Simulation summary

KO(010) contacted by PtSn<sub>2</sub>(110) by r2SCAN+rVV10 with HSE06 band edges (remark: this method failed a lab check: a barrier's change between two metals on one substrate) → n-type barrier height 3.31 eV, p-type barrier height 0.926 eV
bilayer with PbO on top of MoS<sub>2</sub> by r2SCAN+rVV10 → binding energy per unit area 14.2 meV/Å², interface spacing 3.53 Å, interfacial dipole shift -0.310 eV
Im-3m W(100) on Pmn21 Cu2CdSiS4(110) by r2SCAN+rVV10 with HSE06 band edges (remark: this method failed a lab check: a barrier's change between two metals on one substrate) → n-type barrier height 0.933 eV, p-type barrier height 1.42 eV
YMnSi (space group P4/nmm) by r2SCAN meta-GGA → site magnetic moment (max.) 3.59 μB, magnetization 0.00 T, magnitude of the spin polarization at the Fermi level 0.00 %, energy of the lowest non-ferromagnetic order relative to the ferromagnetic state -164 meV per magnetic atom
Fm-3m Ag(100) on I-43d Bi4Si3O12(100), fit 4 by r2SCAN+rVV10 → shortest interatomic distance across the interface 2.18 Å, interface dipole (ID) -0.264 eV
Pnma GeSe(100) on P63/mmc BaNiO3(10-10) by r2SCAN+rVV10 → work of separation (WoS) 0.441 J/m^2, shortest interatomic distance across the interface 3.23 Å, interface dipole (ID) 0.714 eV
1L GaSe supported on Co(0001) by r2SCAN+rVV10 → work of adhesion W<sub>adh</sub> for rigid separation 0.803 J/m^2, interfacial separation d<sub>int</sub> 2.38 Å, contact work function 5.11 eV, change in E<sub>vac</sub> after adding the 2D layer -1.07 eV
CaNb<sub>2</sub>O<sub>6</sub>(100) covered by LaYO<sub>3</sub>(110) by r2SCAN+rVV10 → work of separation (WoS) 1.57 J/m^2, shortest interatomic distance across the interface 2.24 Å, interface dipole (ID) 0.933 eV